Simulation summary

Formula	Symmetry	System	Functional	Result
LaRh₃Si₂ (lanthanum rhodium silicide)	Imma, orthorhombic	-	r²SCAN+rVV10	cell volume per atom 16.3 Å³/atom
K₂Zn₃S₄ (potassium zinc sulfide)	Ibam, orthorhombic	ion: Zn, by: vacancy, directions: 1	r²SCAN (on a learned potential's structures, which DFT didn't relax again where its forces were small, with any size correction from that potential's own relaxations)	zinc vacancy migration energy 0.41 eV
TlBiF4	P4/mmm	-	r2SCAN	net magnetization 0.00 μ_B/atom
CdPb₄O₄I₂	C2/m, monoclinic	-	r²SCAN+rVV10	net magnetization 0.00 μ_B/atom
NaHgF3	R3c	-	HSE06	calculated band gap 3.43 eV
garnet-type {Ca₁₁Tb₁}[Hf₇Mg₁](Al₇Si₅)O₄₈ doped with Ce	-	-	ΔSCF with PBEsol	luminescence energy 2.681 eV
MgZn2-type Ru₂Y	-	(101̄0) face	learned potential, on a structure that it relaxed and DFT didn't	adsorption energy of atomic nitrogen with the structure optimized and evaluated by a machine-learning potential -1.57 eV; adsorption energy of atomic oxygen with the structure optimized and evaluated by a machine-learning potential -2.30 eV; adsorption energy of N relative to that of O from a machine-learned potential (structures relaxed with the same potential) 0.72 eV
Ni₃₁Ge₆Si₆	P321, trigonal	-	PBEsol	net magnetization 0.00 μ_B/atom
Li₃CdTaO₅ (lithium cadmium tantalum oxide)	P1̄, triclinic	-	r²SCAN+rVV10	net magnetization 0.00 μ_B/atom
Si: the Si(001) surface with 1 As, 1 P and 4 H added, structure db1833	-	-	PBEsol	energy change from the start -2.39 eV
Li₄S₂O₄	I4₁/amd, tetragonal	-	r2SCAN	mass density 1.91 g/cm³; cohesive energy per atom 4.15 eV/atom
LaIrSb (lanthanum iridium antimonide)	Pnma, orthorhombic	(100) face	r²SCAN+rVV10	γ_surf 1.19 J/m2